Simulation summary

Ga₆N₂P₂SbAs in P1, no. 1 was studied in DFT-PBEsol, where its lowest q = 0 optical phonon frequency ν_opt (minus sign if imaginary) equals 67.68 cm-1.

Zr₂TaNbO₈F₂ in P2, no. 3 (+2.25% biaxial strain in the (001) plane) was studied in PET-OMAD-S (machine-learned potential), where its total energy per atom referenced to zero strain equals 12.09 meV/atom and its average of the two in-plane principal stresses (tension taken as positive) equals 6.263 GPa.

Within SevenNet-0 (machine-learned potential), Rb₂GeF₄Br₂ in I4/mmm, no. 139 is found to have a formation enthalpy of -2.2 eV per atom.

LiIn3 in I4/mmm was studied in DFT-r2SCAN, where its calculated bandgap equals 0.0 eV.